## Heusler HfPd$_2$Sn(110) slab, d$_{slab}$ = 4.6 Å
optB88-vdW results
remark: doubtful: it includes the strain energy of another functional's geometry
specific surface energy: 1.2 J/m^2

## Al2 Cu1 Ga1 Ir2 Ti3(010) slab [Amm2], d$_{slab}$ = 6.2 Å
DFT (r2SCAN) results
specific surface energy: 2.5 J/m^2

## Au1 Ni2 Sb2 Sn2(0001) slab [R-3m], d$_{slab}$ = 8.8 Å
DFT (r2SCAN) results
specific surface energy: 0.5 J/m^2

## Ag1 Ni2 Sn1(100) slab [Ama2], d$_{slab}$ = 8.8 Å
MS0 results
remark: doubtful: it includes the strain energy of another functional's geometry
specific surface energy: 1.0 J/m^2

## Ba3Pd2Cu2 [C2/m], (010) surface, 6.6 Å film
PET-OMat-S (machine-learned potential) results
specific surface energy: 0.6 J/m^2

## CoI2O6 [P21], (100) surface, 10.8 Å film
r²SCAN+rVV10 results
remark: doubtful: it includes the strain energy of another functional's geometry
specific surface energy: 0.7 J/m^2

## Mg1 O4 Ru1(001) slab [P2/c], d$_{slab}$ = 10.1 Å
DFT (PBEsol) results
specific surface energy: 1.2 J/m^2

## O1 Sc2 Zr1(11-20) slab [P6$_3$/mmc], d$_{slab}$ = 7.9 Å
MACE-MPA-0 (machine-learned potential) results
specific surface energy: 1.5 J/m^2

## Ag1 Ni1 Sc2(110) slab [P4/mmm], d$_{slab}$ = 4.5 Å
DFT (r2SCAN) results
specific surface energy: 1.2 J/m^2

## O6 Ru2 Zn1(100) slab [P4$_2$/mnm], d$_{slab}$ = 9.1 Å
MACE-MPA-0 (machine-learned potential) results
specific surface energy: 0.7 J/m^2

## SrCrMn2F8 [Cmmm], (100) surface, 10.5 Å film
DFT (PBEsol) results
remark: not the ground state
specific surface energy: 0.3 J/m^2

## θ-aluminum(III) oxide(100) slab, d$_{slab}$ = 5.7 Å
DFT (PBEsol) results
specific surface energy: 0.7 J/m^2
measured: Al2O3 (phase not stated): mean surface energy 0.905 J/m² (face)